Task: estimate the r²SCAN+rVV10 with HSE06 band edges result for a Zn<sub>2</sub>SnO<sub>4</sub>(001) [spinel (100)]/Si(100) heterostructure.
Answer: band offset VBM(Zn<sub>2</sub>SnO<sub>4</sub>) − VBM(Si) -2.74 eV and band offset CBM(Zn<sub>2</sub>SnO<sub>4</sub>) − CBM(Si) -1.04 eV

Task: estimate the r²SCAN+rVV10 result for I-42d MgGeP2(101) on I-42d CuGaSe2(101), fit 2 (remark: this method missed its lab check).
Answer: band offset VBM(MgGeP<sub>2</sub>) − VBM(CuGaSe<sub>2</sub>) -0.55 eV and band offset CBM(MgGeP<sub>2</sub>) − CBM(CuGaSe<sub>2</sub>) 0.56 eV